DFT (LDA) predicts that Y4AsTe3 (Cmmm, No. 65) has an atomic volume of 26.4 Å³ per atom.